Computed values

Calculations on atomic C on the Si-terminated C49-TiSi2(021) surface (axes a < c < b, 1.2 C atoms/nm², most stable site) with rev-vdW-DF2 (remark: the real surface would probably be partly covered by its own adatoms) yield a lowest of the three C normal-mode frequencies in a rigid host of 316 cm⁻¹, a middle of the three vibrational frequencies of C (host atoms fixed) of 360 cm⁻¹ and a highest of the three vibrational frequencies of C (host atoms fixed) of 917 cm⁻¹.
Calculations on the surface-bound C atom on a slab of RuAl(110) with Al and Ru in the top layer (1.3 C atoms/nm², most stable site) with rev-vdW-DF2 yield a lowest of the three C normal-mode frequencies in a rigid host of 123 cm⁻¹, a middle of the three vibrational frequencies of C (host atoms fixed) of 607 cm⁻¹ and a highest of the three vibrational frequencies of C (host atoms fixed) of 622 cm⁻¹.
Calculations on subsurface C interstitial in Al-terminated γ-TiAl(110) (indices of the four-atom cell, 1.5 C atoms/nm², most stable site up to 2.15 Å deep) with rev-vdW-DF2 yield a lowest of the three C normal-mode frequencies in a rigid host of 588 cm⁻¹, a middle of the three vibrational frequencies of C (host atoms fixed) of 595 cm⁻¹ and a highest of the three vibrational frequencies of C (host atoms fixed) of 626 cm⁻¹.
With r2SCAN, we obtain for one carbon atom introduced into the amorphous Ta50Si20N30 structure (in one cell, at the most stable site, with nearby atoms Ta 2.06, Ta 2.09, Ta 2.23, Ta 2.31, Ta 2.36, Ta 2.44 Å away) (remark: a most stable site has a host atom moved to another place, and a lower one may have been missed; a learned potential made the glass) a lowest of the three normal-mode frequencies of carbon in a rigid host of 416 cm⁻¹, a C vibrational frequency (host atoms fixed, middle of three modes) of 498 cm⁻¹ and a highest of the three C vibrational frequencies with host atoms fixed of 823 cm⁻¹.
Calculations on one carbon atom introduced into the amorphous WN structure (in one cell, at the highest saddle of the easiest endless path, with nearby atoms N 1.37, W 2.01, W 2.02, W 2.32 Å away) with r2SCAN (remark: a learned potential made the glass; no mode is imaginary here, as the unstable one also moves the host) yield a lowest of the three normal-mode frequencies of carbon in a rigid host of 268 cm⁻¹, a C vibrational frequency (host atoms fixed, middle of three modes) of 615 cm⁻¹ and a highest of the three C vibrational frequencies with host atoms fixed of 1022 cm⁻¹.